When the reaction Ti(CH3CH(CH2)O)(CH3CH(CH3)O)* → Ti(CH3CH(CH3)O)* + CH3CH(CH2)O* on Si/Ti-terminated C54-TiSi2(131) (axes a < b < c) is calculated with harmonic transition-state theory on RPBE//rev-vdW-DF2 (remark: the barrier may be too low, as DFT didn't follow the whole path), the log10 of the forward rate constant in s⁻¹ at 200 °C is -4.6, the log10 of the forward rate constant in s⁻¹ at 300 °C is -1.5, the log10 of the forward rate constant in s⁻¹ at 400 °C is 0.6 and the log10 of the reverse reaction rate per site in s⁻¹ at unit coverages and 300 °C is 5.7.
We ran RPBE on r2SCAN geometries on one impact of a neutral 35 eV Ar atom on adsorbate-free Cu(111) (incident along the normal, on a line that passes 0.71 Å from Cu at the top and 1.90 Å from Cu at the top, slab at 0 K, at the moment of the greatest force on the projectile) (remark: not checked against measurements; one trajectory, not a mean) and found that its potential energy relative to the slab at rest and the projectile at infinity is 19.47 eV.
We ran LDA on r2SCAN+rVV10 geometries on a 180° domain wall on (100) in tetragonal BaTiO3 containing a Ba vacancy (coherently strained on SrTiO3, defect in the -2 charge state at (0, 0, 0) of the non-polar reference cell, areal defect density on the wall 1/65 Å⁻², flat-wall migration) (remark: not checked against measurements; may not be converged with the cell's length) and found that its total barrier to moving the same area of domain wall with no defect present is 0.350 eV.
We ran r2SCAN+rVV10 on tetragonal (P42/nmc) ZrO2 with Be on 3.12% of the cation sites and compensating vacancies on 1.56% of the O sites (clamped to the polar phase's (001) plane at -2% biaxial strain, in its own lowest orientation, one quasi-random Zr31BeO63 cell) and found that its mean BEC of Be is 2.02 e, its mean BEC of Zr is 5.42 e and its mean BEC of O is -2.70 e.